* tetragonal intermetallic ZnAu₂Al (P4/mmm, no. 123): GGA-PBEsol formation energy -0.3 eV/atom
* rhombohedral intermetallic Hf₃Bi₂ (R-3m, no. 166): HSE formation energy -0.1 eV/atom
* rhombohedral intermetallic Au₂AgAl (R-3m, no. 166): MACE-MPA-0 (machine-learned potential) formation energy -0.2 eV/atom
* Zn2Al3InO8 (R-3m): SevenNet-0 (machine-learned potential) formation energy -2.3 eV/atom
* tetragonal Au₂MgSiTe₄ (I-4, no. 82): HSE formation energy -0.3 eV/atom
* cubic Mg₃PBr₃ (Pm-3m, no. 221): SCAN+rVV10 formation energy -1.4 eV/atom
* cubic intermetallic KSrMg₄ (F-43m, no. 216): GGA-PBEsol formation energy 0.0 eV/atom
* γ-CuBr: HSE formation energy -0.6 eV/atom [lab value: formation enthalpy = -25.1 kcal/mol (sphalerite, 298 K)]
* tetragonal calcium yttrium selenide (CaYSe₂) (P4/mmm, no. 123): HSE (remark: doubtful: it includes the strain energy of another functional's geometry) formation energy -2.1 eV/atom
* MgCu2HfTe4 (I-42m): optB88-vdW (remark: doubtful: it includes the strain energy of another functional's geometry) formation energy -0.4 eV/atom
* monoclinic intermetallic TaNbWCu₃ (Pm, no. 6): r²SCAN formation energy 0.2 eV/atom
* tetragonal KRbRuO₂Cl₄ (I-4m2, no. 119): SCAN+rVV10 formation energy -1.5 eV/atom
* AlPTe3Se (P1): r2SCAN+rVV10 formation energy -0.2 eV/atom
* orthorhombic Mo₃Ge₂Si₄ (C222, no. 21): SevenNet-l3i5 (machine-learned potential) formation energy -0.3 eV/atom
* rhombohedral magnesium scandium gallium oxide (Mg₃ScGaO₆) (R3m, no. 160): r2SCAN+D3(BJ)-ATM formation energy -3.0 eV/atom
* tetragonal intermetallic Y₃PdZn₂ (P4/mmm, no. 123): TPSS (remark: doubtful: it includes the strain energy of another functional's geometry) formation energy -0.5 eV/atom